Q: What does r2SCAN molecular dynamics give for the recoil ejection of OH from the surface of amorphous HfO2 with 6.7 OH per nm² (individual trajectory after a 8.147 eV surface-normal kick toward the vacuum on OH as a whole, linked to the slab by 2 O–Hf bonds, its O located 1.41 Å below the uppermost atom, 1.19 nm² cell at 0 K) (remark: a learned potential made the glass)?
A: The rise of the OH (at 5.73 fs) is 0.54 Å, the rise of the OH (at 12.15 fs) is 1.07 Å, the rise of the OH (at 18.32 fs) is 1.51 Å, the rise of the OH (at 26.68 fs) is 2.02 Å, the rise of the OH (at 37.16 fs) is 2.57 Å and the rise of the OH (at 47.66 fs) is 3.04 Å.